Simulation summary

| Compound | Space group | Case | Functional | Result |
|---|---|---|---|---|
| (10-10)-oriented Zr3In surface | P63/mmc | 10.8 Å film | LDA | workfunction 3.71 eV |
| Ca6Al2O | C2/m | S_O, 1 in 4 | HSE06 | electronic density of states near the Fermi level (within about 0.4 eV) 0.548 states/eV per atom |